Relaxed structures from a DFT study of the etch step (*C)2CF2 + H(g) → (*C)CHF2 + *C• (H• breaking the C-C back bond; once the site has reacted with 1 F2) on diamond(100)-(2×1), with one F on each dimer atom

They can include metastable forms and reference structures, such as a clean host or a free molecule. Learned potentials proposed many of the starting structures, and made any amorphous part.

A slab (C128F18H16), relaxed in r2SCAN+rVV10 with the first 64 atoms held:
162
Lattice="10.0616 0 0 0 10.0616 0 0 0 20" pbc="T T F"
H 0 0.053 6
H 2.515 0.054 6
H 5.031 0.055 6
H 7.546 0.054 6
H 0 2.539 6.028
H 2.516 2.54 6.028
H 5.031 2.541 6.029
H 7.546 2.54 6.028
H 0 5.085 6
H 2.516 5.085 6
H 5.031 5.085 6.001
H 7.546 5.085 6
H 0 7.57 6.028
H 2.517 7.57 6.029
H 5.031 7.57 6.028
H 7.544 7.57 6.029
C 0 0.473 7.012
C 2.515 0.473 7.012
C 5.031 0.474 7.012
C 7.546 0.473 7.012
C 0 2.096 7.029
C 2.515 2.097 7.029
C 5.031 2.097 7.03
C 7.546 2.097 7.029
C 0 5.504 7.012
C 2.515 5.504 7.012
C 5.031 5.504 7.012
C 7.546 5.504 7.012
C 0 7.127 7.03
C 2.516 7.127 7.03
C 5.031 7.127 7.029
C 7.546 7.127 7.03
C 1.258 0.11 7.818
C 3.773 0.11 7.818
C 6.288 0.11 7.818
C 8.804 0.11 7.818
C 1.258 2.446 7.843
C 3.773 2.446 7.843
C 6.289 2.446 7.843
C 8.804 2.446 7.843
C 1.258 5.141 7.818
C 3.773 5.141 7.819
C 6.288 5.141 7.819
C 8.804 5.141 7.818
C 1.258 7.477 7.843
C 3.774 7.477 7.843
C 6.288 7.477 7.843
C 8.804 7.477 7.843
C 1.258 3.808 8.638
C 3.773 3.808 8.638
C 6.289 3.808 8.638
C 8.804 3.808 8.638
C 1.258 8.839 8.638
C 3.773 8.839 8.638
C 6.288 8.839 8.638
C 8.804 8.839 8.638
C 1.258 1.258 8.823
C 3.773 1.258 8.823
C 6.288 1.258 8.823
C 8.804 1.258 8.823
C 1.258 6.289 8.823
C 3.773 6.289 8.824
C 6.288 6.289 8.824
C 8.804 6.289 8.823
C 0.005 3.795 9.555
C 2.519 3.808 9.559
C 5.033 3.82 9.563
C 7.545 3.807 9.562
C 2.514 8.84 9.557
C 5.034 8.849 9.564
C 7.548 8.838 9.573
C 10.051 8.825 9.575
C 10.059 1.247 9.675
C 2.511 1.262 9.671
C 5.026 1.276 9.666
C 7.548 1.261 9.674
C 2.518 6.291 9.669
C 5.041 6.307 9.687
C 7.544 6.293 9.683
C 10.059 6.28 9.675
C 2.517 7.587 10.445
C 5.015 0.032 10.545
C 0.001 2.535 10.455
C 2.514 2.556 10.452
C 5.028 2.575 10.452
C 7.546 2.554 10.459
C 0.016 5.01 10.543
C 5.046 7.612 10.481
C 7.547 7.585 10.488
C 10.049 7.56 10.48
C 2.503 0.009 10.557
C 7.539 0.009 10.564
C 2.529 5.036 10.557
C 7.553 5.034 10.564
C 5.043 5.059 10.576
C 10.05 10.049 10.574
C 1.259 2.544 11.307
C 8.807 2.524 11.313
C 3.769 2.572 11.305
C 6.282 2.589 11.308
C 1.262 7.573 11.301
C 3.772 7.605 11.303
C 8.769 7.521 11.376
C 6.329 7.653 11.381
C 3.754 0.026 11.469
C 6.255 0.067 11.454
C 1.278 5.02 11.468
C 8.836 4.978 11.453
C 3.788 5.055 11.493
C 6.303 5.07 11.507
C 8.79 10.033 11.507
C 1.244 10.053 11.491
C 1.295 6.365 12.248
C 1.253 1.343 12.284
C 8.79 1.325 12.312
C 3.761 1.373 12.272
C 6.262 1.397 12.26
C 1.266 3.704 12.302
C 3.776 3.733 12.31
C 6.299 3.744 12.332
C 8.825 3.678 12.292
C 8.84 6.235 12.3
C 3.794 6.418 12.285
C 6.315 6.486 12.346
C 1.241 8.719 12.309
C 3.74 8.773 12.278
C 6.258 8.907 12.334
C 8.784 8.653 12.365
C 2.51 1.72 13.088
C 5.006 1.746 13.085
C 10.06 1.697 13.098
C 7.49 1.753 13.09
C 0.019 3.316 13.108
C 2.519 3.342 13.109
C 7.591 3.305 13.109
C 5.031 3.364 13.114
C 0.069 6.649 13.072
C 2.539 6.752 13.079
C 5.033 6.842 13.127
C 0.005 8.28 13.14
C 2.495 8.371 13.099
C 4.966 8.475 13.1
C 7.62 6.281 13.27
C 7.49 8.866 13.302
F 7.04 5.317 13.98
F 8.114 9.81 14.011
F 2.507 1.246 14.349
F 4.951 1.291 14.348
F 0.231 6.103 14.293
F 2.573 6.28 14.339
F 8.246 6.878 14.334
F 4.794 8.977 14.337
F 0.004 1.232 14.365
F 7.247 1.504 14.401
F 7.803 3.524 14.431
F 0.063 3.732 14.385
F 2.523 3.779 14.382
F 5.036 3.804 14.389
F 4.993 6.429 14.405
F 6.861 8.279 14.369
F 0.051 8.657 14.429
F 2.46 8.808 14.37

A slab (C128F18H16), relaxed in r2SCAN+rVV10 with the first 64 atoms held:
162
Lattice="10.0616 0 0 0 10.0616 0 0 0 22.5" pbc="T T F"
H 0 0.053 6
H 2.515 0.054 6
H 5.031 0.055 6
H 7.546 0.054 6
H 0 2.539 6.028
H 2.516 2.54 6.028
H 5.031 2.541 6.029
H 7.546 2.54 6.028
H 0 5.085 6
H 2.516 5.085 6
H 5.031 5.085 6.001
H 7.546 5.085 6
H 0 7.57 6.028
H 2.517 7.57 6.029
H 5.031 7.57 6.028
H 7.544 7.57 6.029
C 0 0.473 7.012
C 2.515 0.473 7.012
C 5.031 0.474 7.012
C 7.546 0.473 7.012
C 0 2.096 7.029
C 2.515 2.097 7.029
C 5.031 2.097 7.03
C 7.546 2.097 7.029
C 0 5.504 7.012
C 2.515 5.504 7.012
C 5.031 5.504 7.012
C 7.546 5.504 7.012
C 0 7.127 7.03
C 2.516 7.127 7.03
C 5.031 7.127 7.029
C 7.546 7.127 7.03
C 1.258 0.11 7.818
C 3.773 0.11 7.818
C 6.288 0.11 7.818
C 8.804 0.11 7.818
C 1.258 2.446 7.843
C 3.773 2.446 7.844
C 6.289 2.446 7.844
C 8.804 2.446 7.843
C 1.258 5.141 7.818
C 3.773 5.141 7.819
C 6.288 5.141 7.819
C 8.804 5.141 7.818
C 1.258 7.477 7.843
C 3.774 7.477 7.843
C 6.288 7.477 7.843
C 8.804 7.477 7.843
C 1.258 3.808 8.638
C 3.773 3.808 8.638
C 6.289 3.808 8.638
C 8.804 3.808 8.638
C 1.258 8.839 8.638
C 3.773 8.839 8.638
C 6.288 8.839 8.638
C 8.804 8.839 8.638
C 1.258 1.258 8.823
C 3.773 1.258 8.823
C 6.288 1.258 8.823
C 8.804 1.258 8.823
C 1.258 6.289 8.823
C 3.773 6.289 8.824
C 6.288 6.289 8.824
C 8.804 6.289 8.823
C 0.005 3.795 9.555
C 2.519 3.808 9.559
C 5.033 3.82 9.563
C 7.545 3.807 9.562
C 2.514 8.84 9.557
C 5.034 8.849 9.564
C 7.548 8.838 9.573
C 10.051 8.825 9.575
C 10.059 1.247 9.675
C 2.511 1.262 9.671
C 5.026 1.276 9.666
C 7.548 1.261 9.674
C 2.518 6.291 9.669
C 5.041 6.307 9.687
C 7.544 6.293 9.683
C 10.059 6.28 9.675
C 2.517 7.587 10.445
C 5.015 0.032 10.545
C 0.001 2.535 10.455
C 2.514 2.556 10.452
C 5.028 2.575 10.452
C 7.546 2.554 10.459
C 0.016 5.01 10.543
C 5.046 7.612 10.481
C 7.547 7.585 10.488
C 10.049 7.56 10.48
C 2.503 0.009 10.557
C 7.539 0.009 10.564
C 2.529 5.036 10.557
C 7.553 5.034 10.564
C 5.043 5.059 10.576
C 10.05 10.049 10.574
C 1.259 2.544 11.307
C 8.807 2.524 11.313
C 3.769 2.572 11.305
C 6.282 2.589 11.308
C 1.262 7.573 11.301
C 3.772 7.605 11.303
C 8.769 7.522 11.376
C 6.329 7.653 11.381
C 3.754 0.026 11.469
C 6.255 0.067 11.454
C 1.278 5.02 11.468
C 8.836 4.978 11.454
C 3.788 5.055 11.493
C 6.303 5.07 11.507
C 8.79 10.033 11.507
C 1.244 10.053 11.491
C 1.295 6.365 12.248
C 1.253 1.343 12.284
C 8.79 1.325 12.312
C 3.761 1.373 12.272
C 6.262 1.397 12.26
C 1.266 3.704 12.302
C 3.776 3.733 12.31
C 6.299 3.744 12.332
C 8.825 3.678 12.292
C 8.84 6.235 12.3
C 3.794 6.418 12.285
C 6.315 6.486 12.346
C 1.241 8.719 12.31
C 3.74 8.773 12.278
C 6.258 8.907 12.334
C 8.784 8.653 12.365
C 2.51 1.72 13.088
C 5.006 1.746 13.086
C 10.06 1.697 13.098
C 7.49 1.753 13.09
C 0.019 3.315 13.109
C 2.519 3.342 13.109
C 7.591 3.305 13.109
C 5.031 3.364 13.114
C 0.069 6.649 13.072
C 2.539 6.752 13.079
C 5.033 6.842 13.127
C 0.005 8.281 13.14
C 2.495 8.371 13.099
C 4.966 8.475 13.1
C 7.62 6.281 13.27
C 7.49 8.866 13.302
F 7.041 5.317 13.98
F 8.114 9.81 14.011
F 2.507 1.246 14.349
F 4.951 1.291 14.348
F 0.231 6.103 14.293
F 2.573 6.28 14.339
F 8.246 6.879 14.333
F 4.794 8.977 14.337
F 0.004 1.232 14.365
F 7.247 1.504 14.401
F 7.802 3.524 14.432
F 0.063 3.732 14.385
F 2.523 3.779 14.382
F 5.036 3.804 14.389
F 4.993 6.429 14.405
F 6.861 8.279 14.369
F 0.052 8.657 14.429
F 2.46 8.808 14.37

A slab (C128F18H17, net moment 1 μB), relaxed in r2SCAN+rVV10 with the first 64 atoms held:
163
Lattice="10.0616 0 0 0 10.0616 0 0 0 22.5" pbc="T T F"
H 0 0.053 6
H 2.515 0.054 6
H 5.031 0.055 6
H 7.546 0.054 6
H 0 2.539 6.028
H 2.516 2.54 6.028
H 5.031 2.541 6.029
H 7.546 2.54 6.028
H 0 5.085 6
H 2.516 5.085 6
H 5.031 5.085 6.001
H 7.546 5.085 6
H 0 7.57 6.028
H 2.517 7.57 6.029
H 5.031 7.57 6.028
H 7.544 7.57 6.029
C 0 0.473 7.012
C 2.515 0.473 7.012
C 5.031 0.474 7.012
C 7.546 0.473 7.012
C 0 2.096 7.029
C 2.515 2.097 7.029
C 5.031 2.097 7.03
C 7.546 2.097 7.029
C 0 5.504 7.012
C 2.515 5.504 7.012
C 5.031 5.504 7.012
C 7.546 5.504 7.012
C 0 7.127 7.03
C 2.516 7.127 7.03
C 5.031 7.127 7.029
C 7.546 7.127 7.03
C 1.258 0.11 7.818
C 3.773 0.11 7.818
C 6.288 0.11 7.818
C 8.804 0.11 7.818
C 1.258 2.446 7.843
C 3.773 2.446 7.844
C 6.289 2.446 7.844
C 8.804 2.446 7.843
C 1.258 5.141 7.818
C 3.773 5.141 7.819
C 6.288 5.141 7.819
C 8.804 5.141 7.818
C 1.258 7.477 7.843
C 3.774 7.477 7.843
C 6.288 7.477 7.843
C 8.804 7.477 7.843
C 1.258 3.808 8.638
C 3.773 3.808 8.638
C 6.289 3.808 8.638
C 8.804 3.808 8.638
C 1.258 8.839 8.638
C 3.773 8.839 8.638
C 6.288 8.839 8.638
C 8.804 8.839 8.638
C 1.258 1.258 8.823
C 3.773 1.258 8.823
C 6.288 1.258 8.823
C 8.804 1.258 8.823
C 1.258 6.289 8.823
C 3.773 6.289 8.824
C 6.288 6.289 8.824
C 8.804 6.289 8.823
C 0.005 3.795 9.555
C 2.52 3.808 9.559
C 5.033 3.82 9.563
C 7.546 3.807 9.562
C 2.514 8.84 9.557
C 5.034 8.849 9.564
C 7.548 8.837 9.573
C 10.051 8.825 9.575
C 10.059 1.247 9.675
C 2.511 1.261 9.671
C 5.026 1.276 9.666
C 7.548 1.261 9.674
C 2.517 6.291 9.669
C 5.041 6.307 9.687
C 7.544 6.293 9.683
C 10.059 6.28 9.675
C 2.517 7.587 10.445
C 5.015 0.032 10.545
C 0.001 2.535 10.455
C 2.514 2.556 10.452
C 5.028 2.575 10.452
C 7.546 2.554 10.459
C 0.016 5.01 10.543
C 5.046 7.612 10.481
C 7.547 7.584 10.488
C 10.049 7.559 10.48
C 2.503 0.009 10.557
C 7.539 0.009 10.564
C 2.529 5.036 10.557
C 7.553 5.034 10.564
C 5.043 5.058 10.576
C 10.05 10.049 10.574
C 1.259 2.544 11.307
C 8.807 2.524 11.313
C 3.77 2.572 11.305
C 6.282 2.589 11.309
C 1.262 7.573 11.301
C 3.772 7.605 11.302
C 8.768 7.521 11.376
C 6.328 7.653 11.38
C 3.753 0.026 11.469
C 6.255 0.067 11.454
C 1.278 5.02 11.468
C 8.836 4.978 11.453
C 3.788 5.055 11.493
C 6.303 5.07 11.507
C 8.79 10.033 11.507
C 1.244 10.053 11.491
C 1.295 6.365 12.248
C 1.253 1.343 12.283
C 8.79 1.325 12.313
C 3.762 1.373 12.272
C 6.263 1.397 12.26
C 1.267 3.704 12.302
C 3.776 3.733 12.31
C 6.299 3.744 12.332
C 8.826 3.678 12.291
C 8.84 6.235 12.3
C 3.794 6.418 12.285
C 6.315 6.485 12.346
C 1.241 8.719 12.31
C 3.74 8.773 12.278
C 6.258 8.906 12.333
C 8.783 8.652 12.366
C 2.51 1.72 13.088
C 5.006 1.747 13.086
C 10.06 1.697 13.098
C 7.491 1.754 13.09
C 0.02 3.315 13.109
C 2.519 3.342 13.109
C 7.592 3.306 13.108
C 5.032 3.364 13.114
C 0.069 6.649 13.072
C 2.539 6.752 13.079
C 5.032 6.842 13.126
C 0.005 8.281 13.141
C 2.495 8.371 13.099
C 4.966 8.475 13.099
C 7.62 6.279 13.271
C 7.488 8.863 13.3
F 7.036 5.318 13.982
F 8.104 9.807 14.013
F 2.507 1.246 14.348
F 4.952 1.29 14.348
F 0.233 6.102 14.293
F 2.573 6.28 14.338
F 8.249 6.875 14.335
F 4.794 8.977 14.336
F 0.006 1.231 14.363
F 7.249 1.507 14.403
F 7.805 3.527 14.43
F 0.064 3.732 14.385
F 2.523 3.779 14.382
F 5.036 3.805 14.389
F 4.992 6.43 14.405
F 6.858 8.269 14.364
F 0.049 8.658 14.43
F 2.459 8.807 14.371
H 6.357 0.096 16.728

A slab (C128F18H17, net moment 1 μB), relaxed in r2SCAN+rVV10 with the first 64 atoms held:
163
Lattice="10.0616 0 0 0 10.0616 0 0 0 22.5" pbc="T T F"
H 0 0.053 6
H 2.515 0.054 6
H 5.031 0.055 6
H 7.546 0.054 6
H 0 2.539 6.028
H 2.516 2.54 6.028
H 5.031 2.541 6.029
H 7.546 2.54 6.028
H 0 5.085 6
H 2.516 5.085 6
H 5.031 5.085 6.001
H 7.546 5.085 6
H 0 7.57 6.028
H 2.517 7.57 6.029
H 5.031 7.57 6.028
H 7.544 7.57 6.029
C 0 0.473 7.012
C 2.515 0.473 7.012
C 5.031 0.474 7.012
C 7.546 0.473 7.012
C 0 2.096 7.029
C 2.515 2.097 7.029
C 5.031 2.097 7.03
C 7.546 2.097 7.029
C 0 5.504 7.012
C 2.515 5.504 7.012
C 5.031 5.504 7.012
C 7.546 5.504 7.012
C 0 7.127 7.03
C 2.516 7.127 7.03
C 5.031 7.127 7.029
C 7.546 7.127 7.03
C 1.258 0.11 7.818
C 3.773 0.11 7.818
C 6.288 0.11 7.818
C 8.804 0.11 7.818
C 1.258 2.446 7.843
C 3.773 2.446 7.844
C 6.289 2.446 7.844
C 8.804 2.446 7.843
C 1.258 5.141 7.818
C 3.773 5.141 7.819
C 6.288 5.141 7.819
C 8.804 5.141 7.818
C 1.258 7.477 7.843
C 3.774 7.477 7.843
C 6.288 7.477 7.843
C 8.804 7.477 7.843
C 1.258 3.808 8.638
C 3.773 3.808 8.638
C 6.289 3.808 8.638
C 8.804 3.808 8.638
C 1.258 8.839 8.638
C 3.773 8.839 8.638
C 6.288 8.839 8.638
C 8.804 8.839 8.638
C 1.258 1.258 8.823
C 3.773 1.258 8.823
C 6.288 1.258 8.823
C 8.804 1.258 8.823
C 1.258 6.289 8.823
C 3.773 6.289 8.824
C 6.288 6.289 8.824
C 8.804 6.289 8.823
C 0.005 3.795 9.555
C 2.52 3.808 9.559
C 5.033 3.82 9.563
C 7.545 3.807 9.562
C 2.514 8.84 9.557
C 5.034 8.849 9.564
C 7.548 8.838 9.573
C 10.051 8.825 9.575
C 10.059 1.247 9.675
C 2.511 1.262 9.671
C 5.026 1.276 9.666
C 7.548 1.261 9.674
C 2.517 6.291 9.669
C 5.041 6.307 9.687
C 7.544 6.293 9.683
C 10.059 6.28 9.675
C 2.517 7.587 10.445
C 5.015 0.032 10.545
C 0.001 2.535 10.455
C 2.514 2.556 10.453
C 5.028 2.575 10.452
C 7.546 2.554 10.459
C 0.016 5.01 10.543
C 5.046 7.612 10.481
C 7.547 7.585 10.488
C 10.049 7.56 10.48
C 2.503 0.009 10.557
C 7.539 0.009 10.564
C 2.529 5.036 10.557
C 7.553 5.034 10.564
C 5.043 5.059 10.576
C 10.05 10.049 10.574
C 1.259 2.544 11.307
C 8.807 2.524 11.313
C 3.77 2.572 11.305
C 6.282 2.589 11.309
C 1.262 7.573 11.301
C 3.772 7.605 11.302
C 8.768 7.522 11.376
C 6.329 7.653 11.38
C 3.753 0.026 11.469
C 6.256 0.068 11.454
C 1.278 5.02 11.468
C 8.836 4.978 11.454
C 3.788 5.056 11.493
C 6.303 5.07 11.507
C 8.79 10.033 11.507
C 1.244 10.053 11.491
C 1.295 6.365 12.248
C 1.253 1.342 12.284
C 8.79 1.325 12.312
C 3.762 1.373 12.272
C 6.262 1.397 12.26
C 1.267 3.704 12.302
C 3.776 3.733 12.31
C 6.299 3.744 12.332
C 8.825 3.678 12.292
C 8.84 6.235 12.3
C 3.794 6.418 12.285
C 6.315 6.486 12.346
C 1.241 8.719 12.309
C 3.74 8.773 12.277
C 6.258 8.906 12.333
C 8.784 8.653 12.365
C 2.51 1.72 13.088
C 5.006 1.747 13.086
C 10.06 1.697 13.098
C 7.491 1.753 13.09
C 0.019 3.315 13.109
C 2.519 3.342 13.109
C 7.591 3.306 13.109
C 5.032 3.365 13.114
C 0.069 6.649 13.072
C 2.539 6.752 13.079
C 5.032 6.842 13.127
C 0.005 8.281 13.141
C 2.495 8.371 13.099
C 4.966 8.475 13.098
C 7.62 6.281 13.271
C 7.489 8.864 13.3
F 7.038 5.318 13.981
F 8.109 9.809 14.012
F 2.508 1.246 14.349
F 4.952 1.293 14.349
F 0.232 6.103 14.293
F 2.573 6.28 14.339
F 8.247 6.877 14.335
F 4.793 8.979 14.336
F 0.004 1.232 14.365
F 7.25 1.506 14.402
F 7.803 3.526 14.431
F 0.064 3.732 14.385
F 2.523 3.779 14.383
F 5.036 3.804 14.389
F 4.992 6.429 14.405
F 6.859 8.275 14.367
F 0.05 8.659 14.429
F 2.459 8.808 14.37
H 6.25 9.87 16.704

A slab (C128F18H17, net moment 1 μB), relaxed in r2SCAN+rVV10 with the first 64 atoms held:
163
Lattice="10.0616 0 0 0 10.0616 0 0 0 22.5" pbc="T T F"
H 0 0.053 6.001
H 2.515 0.054 6
H 5.031 0.055 6
H 7.546 0.054 6
H 0 2.539 6.028
H 2.516 2.54 6.028
H 5.031 2.541 6.029
H 7.546 2.54 6.028
H 0 5.085 6
H 2.516 5.085 6
H 5.031 5.085 6.001
H 7.546 5.085 6
H 0 7.57 6.028
H 2.517 7.57 6.029
H 5.031 7.57 6.028
H 7.544 7.57 6.029
C 0 0.473 7.012
C 2.515 0.473 7.012
C 5.031 0.474 7.012
C 7.546 0.473 7.012
C 0 2.096 7.029
C 2.516 2.097 7.029
C 5.031 2.097 7.03
C 7.546 2.097 7.029
C 0 5.504 7.012
C 2.516 5.504 7.012
C 5.031 5.504 7.012
C 7.546 5.504 7.012
C 0 7.127 7.03
C 2.516 7.127 7.03
C 5.031 7.127 7.029
C 7.546 7.127 7.03
C 1.258 0.11 7.818
C 3.773 0.11 7.818
C 6.288 0.11 7.818
C 8.804 0.11 7.818
C 1.258 2.446 7.843
C 3.773 2.446 7.844
C 6.289 2.446 7.844
C 8.804 2.446 7.843
C 1.258 5.141 7.818
C 3.773 5.141 7.819
C 6.288 5.141 7.819
C 8.804 5.141 7.818
C 1.258 7.477 7.843
C 3.774 7.477 7.843
C 6.288 7.477 7.843
C 8.804 7.477 7.843
C 1.258 3.808 8.638
C 3.773 3.808 8.638
C 6.289 3.808 8.638
C 8.804 3.808 8.638
C 1.258 8.839 8.638
C 3.774 8.839 8.638
C 6.288 8.839 8.638
C 8.804 8.839 8.638
C 1.258 1.258 8.823
C 3.773 1.258 8.823
C 6.288 1.258 8.823
C 8.804 1.258 8.823
C 1.258 6.289 8.823
C 3.774 6.289 8.824
C 6.288 6.289 8.824
C 8.804 6.289 8.823
C 0.004 3.801 9.556
C 2.516 3.806 9.56
C 5.031 3.813 9.564
C 7.543 3.808 9.563
C 2.515 8.837 9.556
C 5.037 8.843 9.578
C 7.54 8.842 9.577
C 10.06 8.834 9.557
C 0.003 1.262 9.665
C 2.514 1.261 9.67
C 5.031 1.264 9.678
C 7.541 1.258 9.683
C 0 6.281 9.664
C 2.515 6.285 9.664
C 5.042 6.304 9.691
C 7.539 6.299 9.686
C -0.001 7.565 10.442
C 2.513 7.575 10.437
C 0.007 0.015 10.542
C 0 2.549 10.455
C 2.514 2.554 10.455
C 5.03 2.562 10.46
C 7.544 2.555 10.464
C 0.008 5.018 10.543
C 5.047 7.606 10.499
C 7.541 7.6 10.492
C 2.511 0.011 10.555
C 5.025 0.015 10.577
C 7.537 0.004 10.586
C 2.517 5.033 10.556
C 5.033 5.045 10.569
C 7.546 5.036 10.56
C 8.806 2.547 11.315
C 1.257 2.551 11.309
C 3.769 2.562 11.31
C 6.284 2.573 11.321
C 1.256 7.571 11.285
C 3.756 7.582 11.298
C 8.79 7.575 11.323
C 6.334 7.635 11.429
C 1.255 0.002 11.474
C 3.755 0.011 11.48
C 6.261 0.03 11.536
C 8.819 0.002 11.475
C 1.262 5.026 11.473
C 3.769 5.041 11.485
C 8.825 5.011 11.454
C 6.287 5.051 11.493
C 8.827 6.32 12.245
C 8.951 8.754 12.195
C 1.255 1.35 12.283
C 8.806 1.345 12.295
C 3.764 1.365 12.289
C 6.274 1.384 12.301
C 1.258 3.712 12.306
C 3.767 3.727 12.305
C 6.29 3.736 12.326
C 8.812 3.708 12.312
C 1.261 6.369 12.261
C 3.763 6.385 12.284
C 6.294 6.413 12.322
C 1.255 8.726 12.274
C 3.709 8.74 12.269
C 6.209 8.85 12.498
C 0.001 1.71 13.097
C 2.508 1.722 13.094
C 7.542 1.748 13.093
C 5.008 1.764 13.103
C 0.006 3.334 13.114
C 2.512 3.345 13.11
C 7.558 3.318 13.124
C 5.023 3.373 13.108
C 7.599 6.4 13.138
C 0.011 6.717 13.058
C 2.501 6.746 13.08
C 5.005 6.77 13.117
C 0.018 8.339 13.081
C 2.469 8.366 13.079
C 4.882 8.391 13.103
F 7.9 7.43 13.913
C 6.813 9.282 14.02
F 7.464 5.466 14.051
F 8.103 9.566 14.071
H 6.23 0.1 14.172
F 0.006 6.235 14.319
F 2.499 6.286 14.347
F 2.384 8.829 14.339
F 0.003 1.235 14.358
F 2.503 1.256 14.358
F 4.959 1.359 14.399
F 7.502 1.466 14.415
F 0.013 3.77 14.388
F 2.514 3.784 14.384
F 5.027 3.834 14.375
F 5.011 6.331 14.39
F 0.06 8.733 14.366
F 4.603 8.847 14.35
F 7.598 3.533 14.455
F 6.594 8.55 15.14

A slab (C128F18H17, net moment 1 μB), relaxed in r2SCAN+rVV10 with the first 64 atoms held:
163
Lattice="10.0616 0 0 0 10.0616 0 0 0 22.5" pbc="T T F"
H 0 0.053 6
H 2.515 0.054 6
H 5.031 0.055 6
H 7.546 0.054 6
H 0 2.539 6.028
H 2.516 2.54 6.028
H 5.031 2.541 6.029
H 7.546 2.54 6.028
H 0 5.085 6
H 2.516 5.085 6
H 5.031 5.085 6.001
H 7.546 5.085 6
H 0 7.57 6.028
H 2.517 7.57 6.029
H 5.031 7.57 6.028
H 7.544 7.57 6.029
C 0 0.473 7.012
C 2.515 0.473 7.012
C 5.031 0.474 7.012
C 7.546 0.473 7.012
C 0 2.096 7.029
C 2.515 2.097 7.029
C 5.031 2.097 7.03
C 7.546 2.097 7.029
C 0 5.504 7.012
C 2.515 5.504 7.012
C 5.031 5.504 7.012
C 7.546 5.504 7.012
C 0 7.127 7.03
C 2.516 7.127 7.03
C 5.031 7.127 7.029
C 7.546 7.127 7.03
C 1.258 0.11 7.818
C 3.773 0.11 7.818
C 6.288 0.11 7.818
C 8.804 0.11 7.818
C 1.258 2.446 7.843
C 3.773 2.446 7.844
C 6.289 2.446 7.844
C 8.804 2.446 7.843
C 1.258 5.141 7.818
C 3.773 5.141 7.819
C 6.288 5.141 7.819
C 8.804 5.141 7.818
C 1.258 7.477 7.843
C 3.774 7.477 7.843
C 6.288 7.477 7.843
C 8.804 7.477 7.843
C 1.258 3.808 8.638
C 3.773 3.808 8.638
C 6.289 3.808 8.638
C 8.804 3.808 8.638
C 1.258 8.839 8.638
C 3.773 8.839 8.638
C 6.288 8.839 8.638
C 8.804 8.839 8.638
C 1.258 1.258 8.823
C 3.773 1.258 8.823
C 6.288 1.258 8.823
C 8.804 1.258 8.823
C 1.258 6.289 8.823
C 3.773 6.289 8.824
C 6.288 6.289 8.824
C 8.804 6.289 8.823
C 0 3.813 9.563
C 2.514 3.807 9.56
C 5.027 3.801 9.556
C 7.549 3.808 9.563
C 2.516 8.837 9.556
C 5.033 8.834 9.557
C 7.552 8.842 9.577
C 10.055 8.843 9.577
C 0 1.265 9.678
C 2.517 1.262 9.67
C 5.028 1.262 9.665
C 7.551 1.258 9.683
C 2.516 6.285 9.664
C 5.031 6.281 9.664
C 7.553 6.299 9.686
C 10.05 6.304 9.69
C 2.518 7.575 10.437
C 5.032 7.565 10.442
C 5.024 0.015 10.542
C 5.031 2.549 10.455
C 0.001 2.562 10.46
C 2.517 2.554 10.455
C 7.548 2.555 10.464
C 5.023 5.018 10.544
C 7.552 7.6 10.492
C 10.045 7.606 10.498
C 0.006 0.015 10.576
C 2.521 0.011 10.555
C 7.555 0.004 10.585
C 2.514 5.033 10.556
C 7.547 5.036 10.56
C 10.059 5.045 10.569
C 6.286 2.547 11.315
C 1.262 2.563 11.31
C 3.774 2.551 11.309
C 8.808 2.573 11.321
C 1.275 7.582 11.298
C 3.776 7.571 11.285
C 6.303 7.575 11.324
C 8.759 7.635 11.429
C 1.275 0.011 11.479
C 3.776 0.002 11.474
C 6.274 0.001 11.475
C 8.831 0.03 11.536
C 1.261 5.041 11.484
C 3.769 5.026 11.473
C 6.268 5.01 11.454
C 8.806 5.052 11.493
C 6.266 6.319 12.246
C 6.143 8.754 12.195
C 3.776 1.35 12.283
C 6.287 1.344 12.295
C 1.267 1.365 12.289
C 8.818 1.384 12.301
C 1.264 3.728 12.305
C 3.773 3.712 12.306
C 6.28 3.708 12.312
C 8.802 3.736 12.326
C 1.268 6.385 12.283
C 3.77 6.369 12.261
C 8.799 6.414 12.322
C 1.322 8.74 12.269
C 3.776 8.726 12.274
C 8.883 8.85 12.498
C 2.523 1.722 13.094
C 5.03 1.71 13.097
C 7.55 1.748 13.093
C 0.023 1.764 13.104
C 2.519 3.345 13.11
C 5.024 3.334 13.114
C 7.533 3.319 13.124
C 0.007 3.373 13.109
C 7.495 6.4 13.139
C 2.53 6.747 13.08
C 5.02 6.717 13.058
C 0.027 6.771 13.117
C 5.014 8.339 13.081
C 0.15 8.391 13.103
C 2.562 8.366 13.079
F 7.192 7.428 13.916
C 8.28 9.281 14.02
F 7.636 5.465 14.051
F 6.991 9.566 14.073
H 8.864 0.099 14.171
F 5.025 6.235 14.319
F 2.532 6.286 14.347
F 0.429 8.848 14.349
F 2.647 8.829 14.339
F 5.028 1.235 14.358
F 2.528 1.256 14.358
F 0.072 1.358 14.399
F 7.592 1.466 14.415
F 0.003 3.834 14.376
F 2.516 3.784 14.384
F 5.016 3.77 14.387
F 0.021 6.332 14.39
F 4.971 8.732 14.366
F 7.489 3.533 14.455
F 8.501 8.548 15.139
